Computed values

r²SCAN+rVV10 predicts that YSc3Te6 (P2_1/m) has an electron effective mass along [010] of 0.49 m0, a conduction-band effective mass at 13° from [10−1] of 1.5 m0 and a conduction-band effective mass at 14° from [101] of 2.1 m0. DFT-HSE06 gives Na4FeO4 (P-1) a computed minimum direct band gap of 2.49 eV.